First-principles data

HSE gives tetragonal MgCd (space group P4/mmm, tetragonal) (at the lattice parameters of PdCd) an average DOS within approximately ±0.2 eV of the Fermi level of 0.250 states/eV per atom.
TM predicts that hexagonal ZrNbAl (space group P6₃/mmc, hexagonal) has an average DOS within approximately ±0.2 eV of the Fermi level of 0.438 states/eV per atom.
GGA-PBEsol gives D019 Fe₃Sn (-1% [11̄00] uniaxial strain) an average DOS within approximately ±0.2 eV of the Fermi level of 0.635 states/eV per atom, a DOS spin polarization near EF of -10.36 %, a maximum spin magnetic moment on a single atom of 2.243 Bohr magnetons, an energy relative to the unstrained structure of 0.593 meV atom⁻¹ and a uniaxial stress (tension positive) of -1.592 GPa. Experimentally, unstrained Fe3Sn (D0_19, P63/mmc) has an ordered moment of 2.27 μB (for Fe, 77 K).
DFT-LDA gives hexagonal CoTe (space group P6₃/mmc, hexagonal) an average DOS within approximately ±0.2 eV of the Fermi level of 0.721 states/eV per atom and a Fermi velocity averaged over the Fermi surface of 3.830 10⁵ m/s.
DFT-LDA gives tetragonal RuZn₂ (space group P4/mmm, tetragonal) (remark: doubtful) an average DOS within approximately ±0.2 eV of the Fermi level of 0.645 states/eV per atom and a Fermi velocity averaged over the Fermi surface of 3.646 10⁵ m/s.
HSE predicts that trigonal Ta₂ZrWC₂ (space group P3m1, trigonal) (at the lattice parameters of Ta₂NbWC₂) has an average DOS within approximately ±0.2 eV of the Fermi level of 0.131 states/eV per atom.
GGA-PBEsol gives ZrIr2Li (space group P4/mmm) (on the lattice of ZrIr2Zn) an average DOS within approximately ±0.2 eV of the Fermi level of 0.588 states/eV per atom, a polarization-averaged intraband plasma energy of 5.225 eV, a Drude ħω_p (ab-plane component) of 5.861 eV, a c-axis Drude plasma frequency of 3.634 eV, a ρ × λ (directional average) of 10.50 10⁻¹⁶ Ω m² and a resistivity–mean free path product in the basal plane of 8.334 10⁻¹⁶ Ω m².
DFT-LDA gives LuAl (space group Pm-3m) an average DOS within approximately ±0.2 eV of the Fermi level of 0.379 states/eV per atom, a Fermi velocity averaged over the Fermi surface of 6.418 10⁵ m/s, a shear modulus (VRH average) of 41.08 GPa, a polycrystalline Young's modulus (Hill) of 104.9 GPa, an elastic tensor component C11 of 95.83 GPa and an elastic tensor component C12 of 69.83 GPa.
HSE gives rhombohedral Mo₃N (space group R3̄c, rhombohedral) an average DOS within approximately ±0.2 eV of the Fermi level of 0.532 states/eV per atom.
r2SCAN-L predicts that Ti3Sn (space group Pm-3m) has an average DOS within approximately ±0.2 eV of the Fermi level of 1.370 states/eV per atom and a Fermi velocity averaged over the Fermi surface of 1.782 10⁵ m/s.
SCAN+rVV10 predicts that cubic MnAl (space group Pm3̄m, cubic) has an average DOS within approximately ±0.2 eV of the Fermi level of 0.520 states/eV per atom, a Fermi velocity averaged over the Fermi surface of 5.268 10⁵ m/s, a DOS spin polarization near EF of -44.66 % and a maximum spin magnetic moment on a single atom of 3.345 Bohr magnetons. When MnAl (τ, P4/mmm) is measured, the ordered moment is 1.94 μB (for Mn).
r2SCAN+rVV10 gives trigonal CoPdNi₄ (space group P3m1, trigonal) (+2.4% [112̄0] uniaxial strain) an average DOS within approximately ±0.2 eV of the Fermi level of 1.153 states/eV per atom, a DOS spin polarization near EF of -73.14 % and a maximum spin magnetic moment on a single atom of 2.030 Bohr magnetons.
vdW-DF3-opt2 gives monoclinic PtCu₂ (space group C2/m, monoclinic) an average DOS within approximately ±0.2 eV of the Fermi level of 0.476 states/eV per atom.
DFT-LDA predicts that orthorhombic HfTaB₄ (space group Immm, orthorhombic) has an average DOS within approximately ±0.2 eV of the Fermi level of 0.227 states/eV per atom.
AM05+SOC predicts that γ′-TiCo₃ has an average DOS within approximately ±0.2 eV of the Fermi level of 1.228 states/eV per atom, a maximum spin magnetic moment on a single atom of 1.056 Bohr magnetons and a largest single-atom μ_orb (magnitude) of 0.059 Bohr magnetons.
optB88-vdW predicts that monoclinic Y₄SiSeS₂ (space group P2/m, monoclinic) has an average DOS within approximately ±0.2 eV of the Fermi level of 0.339 states/eV per atom.
r²SCAN predicts that trigonal Zr₃C₂ (space group P3̄m1, trigonal) has an average DOS within approximately ±0.2 eV of the Fermi level of 0.495 states/eV per atom.
r²SCAN gives cubic ZrPtNi₄ (space group F4̄3m, cubic) (pressure: 5 GPa) an average DOS within approximately ±0.2 eV of the Fermi level of 0.917 states/eV per atom.
GGA-PBEsol gives tetragonal ZrNbGe₂Sb₂ (space group P4mm, tetragonal) an average DOS within approximately ±0.2 eV of the Fermi level of 0.293 states/eV per atom.
MVS gives rhombohedral Ga₅As₂Sb₃ (space group R3̄m, rhombohedral) (at the lattice parameters of In₅As₂Sb₃) an average DOS within approximately ±0.2 eV of the Fermi level of 0.509 states/eV per atom.
AM05 predicts that BaPdAs (space group P-6m2) has an average DOS within approximately ±0.2 eV of the Fermi level of 0.673 states/eV per atom and a Fermi velocity averaged over the Fermi surface of 4.187 10⁵ m/s.
GGA-PBEsol gives tetragonal ZrAl₂Ga (space group I4/mmm, tetragonal) (at the lattice parameters of ZrAl₂Si) an average DOS within approximately ±0.2 eV of the Fermi level of 0.292 states/eV per atom and a Fermi velocity averaged over the Fermi surface of 6.929 10⁵ m/s.
MS-B86bl gives monoclinic Sc₄PAsBi₂ (space group P2/m, monoclinic) an average DOS within approximately ±0.2 eV of the Fermi level of 0.243 states/eV per atom.
HSE predicts that hexagonal BaAgSn (space group P6̄m2, hexagonal) (remark: doubtful) has an average DOS within approximately ±0.2 eV of the Fermi level of 0.267 states/eV per atom.